First-principles data

Q: What does r2SCAN give for Y5Ru2Bi [I4/mcm, tetragonal]?
A: The bulk modulus B0 is 60 GPa.

Q: What does r2SCAN give for LiSrAlF6 [P21/c]?
A: The bulk modulus B0 is 46 GPa.

Task: estimate the r2SCAN result for BaSr2LaPd [P4/mmm].
Answer: bulk modulus B0 23 GPa

Q: What does r2SCAN give for RhAgZn6 [Pmm2]?
A: The bulk modulus B0 is 123 GPa.

Q: What does r2SCAN give for Gd3AlO [Pm-3m, cubic]?
A: The bulk modulus B0 is 85 GPa.

Q: What does r2SCAN give for HfAu2Zn8 [Immm, orthorhombic]?
A: The bulk modulus B0 is 96 GPa.

Task: estimate the r2SCAN result for CaGeIrO6 [P-31c, trigonal].
Answer: bulk modulus B0 119 GPa

Q: What does r²SCAN+U give for Mn3SnO6 [Pc, monoclinic]?
A: The bulk modulus B0 is 150 GPa.